DFT results

amorphous oxide with a metal composition of In:Ga:Zn = 5:1:6, Zn atom (bonded to 4 O; 3.43 Å from the defect) at interstitial H (charge +1; as a hydroxyl; nearest metals Zn at 2.6 Å, In at 2.7 Å, In at 2.7 Å, In at 2.9 Å and Zn at 2.9 Å) | HSE06 on r2SCAN geometries (remark: such values missed their lab check; a learned potential made the glass) | quadrupole coupling C_Q of ⁶⁷Zn: 7.2 MHz
amorphous In-Zn-O with In:Zn = 1:5, Zn atom (bonded to 4 O at 1.93 to 2.10 Å), defect-free, quenched sample 2 | DFT-r2SCAN (remark: such values missed their lab check; a learned potential made the glass; the sign means little, as η is near 1) | quadrupole coupling C_Q of ⁶⁷Zn: -16.5 MHz | field-gradient asymmetry η: 0.90
amorphous In-Zn-O with In:Zn = 1:1, Zn atom (bonded to 4 O; 3.94 Å from the defect) at an O vacancy (charge 0; the missing O was bonded to 2 In and 1 Zn; nearest metals In at 1.7 Å, Zn at 2.0 Å, In at 2.2 Å, In at 3.1 Å and Zn at 3.8 Å) | DFT-r2SCAN (remark: such values missed their lab check; a learned potential made the glass) | quadrupole coupling C_Q of ⁶⁷Zn: 27.9 MHz | field-gradient asymmetry η: 0.43
amorphous InGaZnO4, Zn atom (bonded to 4 O; 2.52 Å from the defect) at an O vacancy holding one H (charge -1; as H on metal; the missing O was bonded to 3 In; nearest metals In at 1.9 Å, In at 2.0 Å, In at 2.2 Å, Zn at 3.0 Å and In at 3.1 Å) | DFT-r2SCAN (remark: such values missed their lab check; a learned potential made the glass; it may ionize in a larger cell; metals trap two of the electrons, and in HSE06 such forms are almost never as stable as charge +1) | quadrupole coupling C_Q of ⁶⁷Zn: -24.9 MHz | field-gradient asymmetry η: 0.67
amorphous In-Zn-O with In:Zn = 5:1, Zn atom (bonded to 4 O; 2.80 Å from the defect) at interstitial H (charge -1; as H on metal; nearest metals In at 1.9 Å, In at 1.9 Å, Zn at 2.8 Å, Zn at 2.9 Å and In at 3.1 Å) | DFT-r2SCAN (remark: such values missed their lab check; a learned potential made the glass; usually not the lowest form at this charge; includes a lasting rearrangement of the glass) | quadrupole coupling C_Q of ⁶⁷Zn: 18.0 MHz | field-gradient asymmetry η: 0.27
amorphous oxide with a metal composition of In:Ga:Zn = 2:1:1, Zn atom (bonded to 5 O; 2.48 Å from the defect) at interstitial H (charge -1; as a hydroxyl; nearest metals Zn at 2.5 Å, Zn at 2.6 Å, Ga at 2.7 Å, In at 2.8 Å and Ga at 3.0 Å) | DFT-r2SCAN (remark: such values missed their lab check; a learned potential made the glass; the structure isn't a minimum in HSE06; metals trap two of the electrons, and in HSE06 such forms are almost never as stable as charge +1; includes a lasting rearrangement of the glass) | quadrupole coupling C_Q of ⁶⁷Zn: -25.1 MHz | field-gradient asymmetry η: 0.67
amorphous oxide with a metal composition of In:Ga:Zn = 1:3:6, Zn atom (bonded to 4 O; 3.80 Å from the defect) at interstitial H (charge -1; as H on metal; nearest metals Ga at 1.6 Å, Zn at 2.0 Å, Zn at 2.1 Å, Zn at 3.2 Å and Zn at 3.3 Å) | HSE06 on r2SCAN geometries (remark: such values missed their lab check; a learned potential made the glass; usually not the lowest form at this charge) | quadrupole coupling C_Q of ⁶⁷Zn: 16.9 MHz
amorphous oxide with a metal composition of In:Ga:Zn = 2:1:2, Zn atom (bonded to 5 O; to 4 O without the defect; 3.84 Å from the defect) at interstitial H (charge +1; as a hydroxyl; nearest metals In at 2.5 Å, Ga at 2.7 Å, In at 2.7 Å, In at 2.9 Å and Ga at 2.9 Å) | LAK on r2SCAN geometries (remark: such values missed their lab check; a learned potential made the glass) | quadrupole coupling C_Q of ⁶⁷Zn: 16.8 MHz
amorphous Ga-Zn-O with Ga:Zn = 1:5, Zn atom (bonded to 4 O and 1 H; to 4 O without the defect; 2.01 Å from the defect) at interstitial H (charge -1; as H on metal; nearest metals Zn at 1.7 Å, Zn at 2.0 Å, Zn at 2.2 Å, Zn at 3.0 Å and Ga at 3.2 Å) | DFT-r2SCAN (remark: such values missed their lab check; a learned potential made the glass; usually not the lowest form at this charge) | quadrupole coupling C_Q of ⁶⁷Zn: -25.4 MHz | field-gradient asymmetry η: 0.75
amorphous Ga-Zn-O with Ga:Zn = 1:2, Zn atom (bonded to 5 O at 2.07 to 2.39 Å), defect-free, quenched sample 1 | DFT-r2SCAN (remark: such values missed their lab check; a learned potential made the glass) | quadrupole coupling C_Q of ⁶⁷Zn: 19.8 MHz | field-gradient asymmetry η: 0.08
amorphous In-Ga-Zn oxide (In:Ga:Zn = 3:1:2), Zn atom (bonded to 4 O; 3.55 Å from the defect) at an O vacancy (charge +2; the missing O was bonded to 2 In and 1 Ga; nearest metals In at 2.3 Å, In at 2.4 Å, Ga at 2.6 Å, Zn at 3.4 Å and Ga at 3.5 Å) | DFT-r2SCAN (remark: such values missed their lab check; a learned potential made the glass; the sign means little, as η is near 1) | quadrupole coupling C_Q of ⁶⁷Zn: -11.2 MHz | field-gradient asymmetry η: 0.97
amorphous oxide with a metal composition of In:Ga:Zn = 1:1:2, Zn atom (bonded to 4 O; 3.02 Å from the defect) at an O vacancy holding one H (charge +1; as H on metal; the missing O was bonded to 2 In and 2 Zn; nearest metals Zn at 1.9 Å, In at 2.1 Å, In at 2.5 Å, Zn at 3.0 Å and Ga at 3.4 Å) | DFT-r2SCAN (remark: such values missed their lab check; a learned potential made the glass) | quadrupole coupling C_Q of ⁶⁷Zn: 32.3 MHz | field-gradient asymmetry η: 0.28
amorphous In-Zn-O with In:Zn = 1:3, Zn atom (bonded to 4 O at 1.97 to 1.98 Å), defect-free, quenched sample 1 | HSE06 on r2SCAN geometries (remark: such values missed their lab check; a learned potential made the glass) | quadrupole coupling C_Q of ⁶⁷Zn: 18.2 MHz
amorphous Ga-Zn-O with Ga:Zn = 2:1, Zn atom (bonded to 4 O at 1.92 to 2.10 Å), defect-free, quenched sample 1 | HSE06 on r2SCAN geometries (remark: such values missed their lab check; a learned potential made the glass) | quadrupole coupling C_Q of ⁶⁷Zn: -26.2 MHz
amorphous oxide with a metal composition of In:Ga:Zn = 1:2:1, Zn atom (bonded to 4 O at 1.91 to 2.20 Å), defect-free, quenched sample 2 | r2SCAN with semicore states (remark: such values missed their lab check; a learned potential made the glass) | quadrupole coupling C_Q of ⁶⁷Zn: 28.9 MHz
amorphous oxide with a metal composition of In:Ga:Zn = 2:1:3, Zn atom (bonded to 4 O at 1.89 to 2.06 Å), defect-free, quenched sample 1 | DFT-r2SCAN (remark: such values missed their lab check; a learned potential made the glass) | quadrupole coupling C_Q of ⁶⁷Zn: 32.3 MHz | field-gradient asymmetry η: 0.50